Task: estimate the r2SCAN on r2SCAN+rVV10 geometries result for intact adsorbed HCOOH on amorphous SiO2 after drying, with 1.4 free OH/nm² and exposed, strained Si centers (coverage 0.69 per nm²) (remark: one small patch, and a learned potential made the glass; the surface is metastable, as it has a lower form; at best metastable, as a reacted form is lower).
Answer: shift of the vacuum level by the adsorbate (relative to the adsorbate-free surface) -1.12 eV

Q: What does r2SCAN on r2SCAN+rVV10 geometries give for reacted CH2 (turned into CH3 (with H from the slab, on N)) on β-Si3N4(0001) with 6.0 NH2 and 6.0 NH per nm² (coverage 0.67 per nm²) (remark: other products may be lower)?
A: The shift of the vacuum level by the adsorbate (relative to the adsorbate-free surface) is 0.07 eV.

Task: estimate the r2SCAN on r2SCAN+rVV10 geometries result for the adsorbed product of the step O-H* + O-GaMe2* → (O)2GaMe* + CH4 (earlier: GaMe3 binds at O-H and loses Me as CH4) on InGaZnO4 (amorphous, 6.9 surface OH per nm²) (coverage 0.86 per nm²) (remark: one small patch, and a learned potential made the glass; the surface is metastable, as it has a lower form; the product may have lower forms).
Answer: shift of the vacuum level by the adsorbate (relative to the adsorbate-free surface) 0.15 eV

Task: estimate the r2SCAN on r2SCAN+rVV10 geometries result for intact adsorbed SiMe3(NMe2) on OH/H-terminated Si(100)-(2×1) (one of each per dimer, all OH on the same side of the dimer row) (coverage 0.85 per nm²).
Answer: shift of the vacuum level by the adsorbate (relative to the adsorbate-free surface) -0.50 eV